First-principles data

cubic Cu3SbS4 [P-43m], -2.4% uniaxial strain along [111] | PET-OMat-S (machine-learned potential) | energy relative to the unstrained cell: 2.666 meV/atom | uniaxial stress, positive in tension: -1.768 GPa
monoclinic IrN2 [P2_1/c], -1.5% uniaxial strain along [100] | GAM | energy relative to the unstrained cell: 4.233 meV/atom | uniaxial stress, positive in tension: -9.347 GPa
GaAl2As3 [P3m1], +1% biaxial strain in the (10-10) plane | GFN1-xTB (tight binding) | energy relative to the unstrained cell: 1.541 meV/atom | mean in-plane stress, positive in tension: 1.084 GPa
triclinic ordered Mg0.5Hg0.5SnAs1.5P0.5 [P1], +0.75% biaxial strain in the (001) plane | DFT (LDA) | energy relative to the unstrained cell: 0.658 meV/atom | mean in-plane stress, positive in tension: 0.535 GPa
trigonal Al3NPAs [P3m1], +1% uniaxial strain along [1-100] | PET-OMAD-S (machine-learned potential) | energy relative to the unstrained cell: 0.376 meV/atom | uniaxial stress, positive in tension: 0.721 GPa
tetragonal AlBN2 [P-4m2], +2% biaxial strain in the (001) plane | PET-OMAD-S (machine-learned potential) | energy relative to the unstrained cell: 9.557 meV/atom | mean in-plane stress, positive in tension: 9.144 GPa
tetragonal ZnAl2Se4 [I-42m], -2% biaxial strain in the (110) plane | DFT-PBEsol | energy relative to the unstrained cell: 6.309 meV/atom | mean in-plane stress, positive in tension: -2.233 GPa
Pd7Cd [Fm-3m], +2.4% uniaxial strain along [110] | MACE-MPA-0 (machine-learned potential) | energy relative to the unstrained cell: 2.885 meV/atom | uniaxial stress, positive in tension: 2.237 GPa
tetragonal Ba4Ge3O10 [I4/mmm], +1.5% uniaxial strain along [110], other dimensions held | optPBE-vdW | energy relative to the unstrained cell: 2.132 meV/atom | uniaxial stress, positive in tension: 3.634 GPa
CaMnCr4Se8 [F-43m], -0.5% uniaxial strain along [111] | PET-OMat-S (machine-learned potential) | energy relative to the unstrained cell: 0.058 meV/atom | uniaxial stress, positive in tension: -0.204 GPa
wurtzite BN, -2.4% uniaxial strain along [1-100] | PET-OMat-S (machine-learned potential) | energy relative to the unstrained cell: 9.787 meV/atom | uniaxial stress, positive in tension: -22.31 GPa
monoclinic ordered Mg0.75Zn0.25O [C2/m], -0.75% biaxial strain in the (100) plane | DFT-PBEsol | energy relative to the unstrained cell: 1.421 meV/atom | mean in-plane stress, positive in tension: -2.938 GPa